Computed values

a substitutional In impurity at a lattice site 0.7 Å beneath the (10$\bar{1}$0) surface of Ru (off-site relaxation of In) was studied in r2SCAN+rVV10 on rescaled rev-vdW-DF2 geometries (remark: the same calculation in rev-vdW-DF2 missed its lab check on pure metals), where its substitution energy (In taken from gaseous InH3 minus 3/2 H2, Ru returned to solid Ru) equals -3.08 eV and its segregation energy (from the like site 4.6 Å deep, negative if this site is favored) equals -2.01 eV.

Within RPBE on rescaled rev-vdW-DF2 geometries, a substitutional Ti atom in the topmost atomic layer of the stepped Rh(211) surface (remark: the same calculation in rev-vdW-DF2 missed its lab check on pure metals) is found to have a substitution energy (Ti taken from solid Ti, Rh returned to solid Rh) of -1.95 eV and a segregation energy (from the like site 4.5 Å deep, negative if this site is favored) of 0.23 eV.

Al in place of one Ti atom in the top plane of the Si/Ti-terminated C54-TiSi2(131) surface (axes a < b < c) was studied in BEEF-vdW on rescaled rev-vdW-DF2 geometries (remark: the same calculation in rev-vdW-DF2 missed its lab check on pure metals), where its substitution energy (Al taken from solid Al, Ti returned to solid Ti) equals 0.90 eV and its segregation energy (from the like site 4.6 Å deep, negative if this site is favored) equals -1.76 eV.

Within BEEF-vdW on rescaled rev-vdW-DF2 geometries, Hf in place of one Si atom 3.0 Å below the Co/Si-terminated CoSi(100) surface (remark: the same calculation in rev-vdW-DF2 missed its lab check on pure metals; the clean slab may be magnetic) is found to have a substitution energy (Hf taken from solid Hf, Si returned to solid Si) of 0.97 eV.

Within r2SCAN+rVV10 on rescaled rev-vdW-DF2 geometries, O in place of one Si atom 4.9 Å below the Ni/Si-terminated NiSi(111) surface (axes b < a < c, O relaxes off the site) (remark: the same calculation in rev-vdW-DF2 missed its lab check on pure metals; a whole plane shifted sideways, so it may depend on the slab's size) is found to have a substitution energy (O taken from gaseous H2O minus H2, Si returned to solid Si) of 3.06 eV.

Within RPBE on rescaled rev-vdW-DF2 geometries, one Pd-for-Si substitution 0.5 Å deep in tetragonal MoSi$_2$(112) with Si termination (remark: the same calculation in rev-vdW-DF2 missed its lab check on pure metals) is found to have a substitution energy (Pd taken from solid Pd, Si returned to solid Si) of -0.22 eV and a segregation energy (from the like site 4.4 Å deep, negative if this site is favored) of -2.44 eV.

the (111) face of iridium with one indium atom incorporated substitutionally in its first atomic layer was studied in r2SCAN+rVV10 on rescaled rev-vdW-DF2 geometries (remark: the same calculation in rev-vdW-DF2 missed its lab check on pure metals), where its substitution energy (In taken from gaseous InH3 minus 3/2 H2, Ir returned to solid Ir) equals -3.57 eV and its segregation energy (from the like site 4.4 Å deep, negative if this site is favored) equals -2.13 eV.

Within rev-vdW-DF2, a substitutional Mg impurity at a lattice site 4.6 Å beneath the (100) surface of Mo (remark: this method missed its lab check on pure metals; run without spin, though it may be magnetic) is found to have a substitution energy (Mg taken from solid Mg, Mo returned to solid Mo) of 1.25 eV.

Ta substituting for one W atom at a depth of 3.1 Å in Si-terminated tetragonal WSi$_2$(112) was studied in RPBE on rescaled rev-vdW-DF2 geometries (remark: the same calculation in rev-vdW-DF2 missed its lab check on pure metals), where its substitution energy (Ta taken from solid Ta, W returned to solid W) equals -0.08 eV and its segregation energy (from the like site 5.1 Å deep, negative if this site is favored) equals -0.02 eV.

a single Zn_Al defect 2.8 Å beneath the Al-terminated RuAl(100) surface was studied in rev-vdW-DF2 (remark: this method missed its lab check on pure metals), where its substitution energy (Zn taken from solid Zn, Al returned to solid Al) equals 1.53 eV and its segregation energy (from the like site 5.8 Å deep, negative if this site is favored) equals -0.17 eV.

Within rev-vdW-DF2, Cu occupying a single Si vacancy 4.2 Å below the MnP-type RhSi(011) surface with Si termination (indexed with b < a < c) (remark: this method missed its lab check on pure metals) is found to have a substitution energy (Cu taken from solid Cu, Si returned to solid Si) of 2.44 eV.

Within r2SCAN+rVV10 on rescaled rev-vdW-DF2 geometries, Nb_Ni in NiSi$_2$(111) (Si-terminated, site depth 0.7 Å) (remark: the same calculation in rev-vdW-DF2 missed its lab check on pure metals) is found to have a substitution energy (Nb taken from solid Nb, Ni returned to ferromagnetic solid Ni) of 1.64 eV.